{"formula": "RbDyO2", "sg": "R-3m", "xc": "PBEsol, quasi-harmonic to first order", "thermal expansion along c at 300 K by PBEsol [10⁻⁶/K]": 17.7}